[r²SCAN] MgNi3B2 [Cccm]: density = 6.22 g/cm³, energy above competing phases = 22 meV/atom, cohesive energy = 5.05 eV/atom, states at Fermi level = 0.33 per eV per atom
[vdW-DF-cx] TiNb2S9 [P21/m]: density = 4.10 g/cm³, energy above competing phases = 18 meV/atom, states at Fermi level = 0.22 per eV per atom
[r²SCAN+rVV10] BeTiO3 [R-3c]: density = 3.88 g/cm³, energy above competing phases = 138 meV/atom, cohesive energy = 6.57 eV/atom
[r²SCAN] TaWPS [Pmm2]: density = 11.87 g/cm³, energy above competing phases = 261 meV/atom, cohesive energy = 6.16 eV/atom, states at Fermi level = 0.49 per eV per atom
[r²SCAN+rVV10] In4PbBi3 [P4mm]: density = 8.94 g/cm³, energy above competing phases = 41 meV/atom, cohesive energy = 2.66 eV/atom, states at Fermi level = 0.519 per eV per atom
[r²SCAN] NbW3C3N [Pmm2]: density = 13.69 g/cm³, energy above competing phases = 34 meV/atom, cohesive energy = 7.68 eV/atom, states at Fermi level = 0.13 per eV per atom
[r²SCAN] Ta7Fe9Sb8 [F-43m]: density = 11.05 g/cm³, energy above competing phases = 53 meV/atom, cohesive energy = 5.03 eV/atom
[r²SCAN] HoNbB4 [P6/mmm]: density = 8.09 g/cm³, energy above competing phases = -92 meV/atom, states at Fermi level = 0.16 per eV per atom
[r²SCAN] AgGaSi2As2P2 [C2]: density = 4.44 g/cm³, energy above competing phases = 32 meV/atom, cohesive energy = 3.63 eV/atom
[r²SCAN] Ac4IrCSeI [C2/m]: density = 8.32 g/cm³, energy above competing phases = 57 meV/atom, cohesive energy = 5.24 eV/atom, states at Fermi level = 0.38 per eV per atom
[r²SCAN] Ag6ZnSi [P-6m2]: density = 9.30 g/cm³, energy above competing phases = 120 meV/atom, cohesive energy = 2.81 eV/atom, states at Fermi level = 0.30 per eV per atom
[GGA-PBEsol] ScBeB [P63/mmc]: density = 3.17 g/cm³, energy above competing phases = 140 meV/atom, states at Fermi level = 0.40 per eV per atom
[r²SCAN] Sc2SnS5 [C2/m]: density = 3.33 g/cm³, energy above competing phases = 47 meV/atom
[r²SCAN] Pd3Cu3Sn2 [P-6m2]: density = 10.23 g/cm³, energy above competing phases = 81 meV/atom, cohesive energy = 4.06 eV/atom, states at Fermi level = 0.35 per eV per atom
[r²SCAN] CaDy3CrMn3B16 [Pm]: density = 6.55 g/cm³, energy above competing phases = 8 meV/atom, states at Fermi level = 0.22 per eV per atom
[r²SCAN] TlRh5S8 [P-1]: density = 6.15 g/cm³, energy above competing phases = 26 meV/atom, cohesive energy = 4.36 eV/atom
[r²SCAN] AgGa2Ge2As5 [C2]: density = 5.45 g/cm³, energy above competing phases = 50 meV/atom, cohesive energy = 3.23 eV/atom, states at Fermi level = 0.00 per eV per atom
[GGA-PBEsol] NdNi2Si2 [I4/mmm]: density = 6.90 g/cm³, energy above competing phases = -52 meV/atom, states at Fermi level = 0.66 per eV per atom
[GGA-PBEsol] Ti4C3 [R-3m]: density = 4.80 g/cm³, energy above competing phases = 62 meV/atom, states at Fermi level = 0.53 per eV per atom
[r²SCAN+rVV10] Li3Y4MgSn4Bi4 [Amm2]: density = 6.86 g/cm³, energy above competing phases = 125 meV/atom, cohesive energy = 3.64 eV/atom, states at Fermi level = 0.40 per eV per atom
[vdW-DF-cx] PtS2 [P2/m]: density = 7.11 g/cm³, energy above competing phases = 182 meV/atom [experiment: PtS2 (P-3m1): density = 7.66 g/cm³ (298 K)]
[r²SCAN] ScZrTc4 [F-43m]: density = 8.65 g/cm³, energy above competing phases = 32 meV/atom, cohesive energy = 6.11 eV/atom, states at Fermi level = 1.10 per eV per atom
[r²SCAN] MgBeSn2P4 [I-4]: density = 3.67 g/cm³, energy above competing phases = 30 meV/atom, cohesive energy = 3.52 eV/atom
[r²SCAN+U] CuAmO2 [R-3m]: density = 8.35 g/cm³, energy above competing phases = 132 meV/atom
[r²SCAN] Fe3Al2B2 [Cmmm]: density = 5.77 g/cm³, energy above competing phases = 29 meV/atom, cohesive energy = 5.06 eV/atom, states at Fermi level = 0.34 per eV per atom
[GGA-PBEsol] Sc4MgTiOs4 [P4/m]: density = 10.16 g/cm³, states at Fermi level = 0.60 per eV per atom
[r²SCAN] Zn5Ga5SbAs4S5 [Pmm2]: density = 4.80 g/cm³, energy above competing phases = 43 meV/atom, cohesive energy = 3.17 eV/atom
[r²SCAN] CuMg2AlS4 [Pmn21]: density = 2.72 g/cm³, energy above competing phases = 25 meV/atom, cohesive energy = 4.13 eV/atom
[DFT-LDA] BaCaSn6 [P4/mmm]: density = 6.95 g/cm³, energy above competing phases = 39 meV/atom, states at Fermi level = 0.25 per eV per atom
[r²SCAN] Ni3Sb [I4/mmm]: density = 9.85 g/cm³, cohesive energy = 4.21 eV/atom, states at Fermi level = 0.779 per eV per atom
[r²SCAN+rVV10] Mg2PdAgGeSb [Pmm2]: density = 6.24 g/cm³, energy above competing phases = 83 meV/atom, cohesive energy = 3.35 eV/atom, states at Fermi level = 0.31 per eV per atom
[r²SCAN] SrAl2GeO6 [P312]: density = 4.18 g/cm³, cohesive energy = 5.84 eV/atom